rev-vdW-DF2 gives Al(CH3)2 adsorbed on the Mo (321) facet a d_min(Al–Mo), adsorbate Al to surface Mo of 2.69 angstrom, a d_min(C–Mo), adsorbate C to surface Mo of 2.26 angstrom, a length of the longest Al-C bond within the adsorbed species of 2.32 angstrom and a length of the longest C-H bond within the adsorbed species of 1.12 angstrom.